{"formula": "bare Ru(0001)", "case": "C atom (bonded to 3 H and C; one of 9 alike) of intact adsorbed Ta(NtBu)(NEt2)3, coverage 0.63 per nm²", "xc": "r2SCAN+rVV10", "carbon–hydrogen bond length [Å]": 1.09, "interatomic distance between bonded C atoms [Å]": 1.54, "Δz above the uppermost heavy atom of the adsorbate-free surface [Å]": 4.6}
{"formula": "α-cristobalite SiO2(101) with 4.9 single silanols per nm²", "case": "C atom (in C4H12NO3Si; bonded to 3 H and C; C-C 1.52 Å) of the adsorbed product of the step O-SiH2(NEt2)* + O3 → O-SiH2(NEtCHMe-OOOH)* (earlier: SiH2(NEt2)2 binds at O-H and loses NEt2 as HNEt2), coverage 0.61 per nm²", "xc": "r2SCAN+rVV10", "remark": "the product may have lower forms", "carbon–hydrogen bond length [Å]": 1.09, "Δz above the uppermost heavy atom of the adsorbate-free surface [Å]": 1.6}
{"formula": "clean Mo(110) surface", "case": "C atom (bonded to H, 2 C and Ru, and to Mo of the surface) of intact adsorbed RuCp2, coverage 0.89 per nm²", "xc": "r2SCAN+rVV10", "remark": "partly dissociated, with a bond stretched by over 18%", "carbon–hydrogen bond length [Å]": 1.09, "length of the shortest carbon–carbon bond [Å]": 1.52, "maximum C–C bond length [Å]": 1.55, "carbon–ruthenium bond length [Å]": 2.33, "C–Mo(surf) bond length [Å]": 2.19, "Δz above the uppermost heavy atom of the adsorbate-free surface [Å]": 2.3}
{"formula": "bare β-Si3N4(0001)", "case": "C atom (in C4H10AlO; bonded to H, O and 2 C) of the adsorbed product of the step AlMe2(OiPr) → AlMe(OiPr)* + Me*, coverage 0.67 per nm²", "xc": "r2SCAN+rVV10", "remark": "the surface is metastable, as it has a lower form; the product may have lower forms", "carbon–hydrogen bond length [Å]": 1.09, "carbon–oxygen bond length [Å]": 1.49, "interatomic distance between bonded C atoms [Å]": 1.51, "Δz above the uppermost heavy atom of the adsorbate-free surface [Å]": 2.4}
{"formula": "hydroxylated m-HfO2(-111) with terminal and bridging OH coverages of 2.3 and 2.3 nm⁻²", "case": "C atom (bonded to 3 H and C; 1.9 Å above the adsorbate-free surface's top heavy atom; one of 7 alike) of intact adsorbed Hf(NEt2)4, coverage 0.57 per nm²", "xc": "r2SCAN+rVV10", "remark": "at best metastable, as a reacted form is lower", "carbon–hydrogen bond length [Å]": 1.09, "interatomic distance between bonded C atoms [Å]": 1.53}
{"formula": "OH/H-terminated Si(100)-(2×1) (one of each per dimer, all OH on the same side of the dimer row)", "case": "C atom (in C4H12O4Ti; bonded to 3 H and O; C-O 1.42 Å) of reacted Ti(OMe)4 (turned into C4H13O5Ti (with OH from the slab, on Si)), coverage 0.85 per nm²", "xc": "r2SCAN+rVV10", "remark": "the surface is metastable, as it has a lower form; other products may be lower", "carbon–hydrogen bond length [Å]": 1.09, "Δz above the uppermost heavy atom of the adsorbate-free surface [Å]": 2.2}
{"formula": "clean Cu2O(111)", "case": "C atom (in CH3; bonded to 3 H, and to O of the surface) of reacted AlMe2Cl (split into CH3AlCl (on Cu and O) and CH3O (with O from the slab, with no bond to the surface)), coverage 0.81 per nm²", "xc": "r2SCAN+rVV10", "remark": "another termination may be more stable; the surface is metastable, as it has a lower form; other products may be lower", "carbon–hydrogen bond length [Å]": 1.09, "C–O(surf) bond length [Å]": 1.44, "Δz above the uppermost heavy atom of the adsorbate-free surface [Å]": 2.2}
{"formula": "clean Cu(111) surface", "case": "C atom (bonded to 3 H and As; one of 3 alike) of intact adsorbed AsMe3, coverage 1.14 per nm²", "xc": "r2SCAN+rVV10", "carbon–hydrogen bond length [Å]": 1.09, "carbon–arsenic bond length [Å]": 1.95, "Δz above the uppermost heavy atom of the adsorbate-free surface [Å]": 3.3}